At the vdW-DF-cx level, orthorhombic Ca2InGe (calcium indium germanide) (Fmmm) (cell parameters taken from Ca2CdGe) shows a N(E) within ~0.4 eV of E_F of 0.458 states/eV per atom.

At the PBE+D3(BJ) level, orthorhombic Mo3ReS8 (molybdenum rhenium sulfide) (Imm2) (+1.5% equibiaxial strain in (010)) shows a cell parameter a of 3.180 Å, a length of lattice vector b of 23.93 Å, a lattice parameter c of 5.536 Å, a crystallographic density D_x of 5.758 g/cm³, an avg. NN distance r_NN of 2.398 Å and a minimum first-shell coordination distance d_min of Mo of 2.400 Å.

According to PBE, orthorhombic Al2ScTaO7 (aluminum scandium tantalum oxide) (Cmmm) has a volume of 11.0 Å³ per atom.

According to r2SCAN, hexagonal MgZn2O3 (magnesium zinc oxide) (P63mc) has a cell parameter a of 3.253 Å, a lattice parameter c of 15.51 Å, a crystallographic density D_x of 4.743 g/cm³, an avg. NN distance r_NN of 1.972 Å, a minimum first-shell coordination distance d_min of Zn of 1.976 Å and a maximum first-shell bond length around zinc of 1.986 Å.

According to PBEsol, delta-AuSn (P63/mmc) (at 1 GPa) has an in-plane ρ_0 × λ (⊥ c) of 10.34 10⁻¹⁶ Ω m² and an out-of-plane (c-axis) ρλ product of 11.95 10⁻¹⁶ Ω m².

At the GFN1-xTB (tight binding) level, In4PAs3 (R3m) (remark: without LO-TO splitting) shows a highest optical phonon frequency at Γ of 335 cm-1.

According to r2SCAN, SiC (C2/m) has an average nearest-neighbor distance at the 4-coordinate C site of 1.801 Å.

According to r2SCAN, hexagonal Cs2YAsSe (P-6m2) has a computed bandgap of 0.33 eV.